First-principles data

crystal  symmetry  functional  remark  result
CsBeBr₃  R3m, rhombohedral  r2SCAN+rVV10  -  volume 32.9 Å³ per atom
SrZrO3  Pnma  perturbation theory (r2SCAN)  -  electronic permittivity, as AMSET was given it 4.2
Na2AuAs  Cmcm  perturbation theory (r2SCAN)  -  electronic permittivity, as AMSET was given it 12.3
ZrTe₄  P4/mcc, tetragonal  Boltzmann equation in r2SCAN  without scattering by electrons; metallic, and in good metals electrons carry most of the heat; the lattice part leaves out scattering by electrons, so may be too high  electronic thermal conductivity by Wiedemann Franz at 300 K (r2SCAN) 8.10 W/(m K); ratio of the best direction's lattice thermal conductivity to the worst's at 300 K by the Boltzmann equation in r2SCAN 1.62; lattice thermal conductivity in r2SCAN at 300 K in the worst direction 3.28 W/(m K); mean lattice thermal conductivity at 300 K by the Boltzmann equation in r2SCAN 3.96 W/(m K)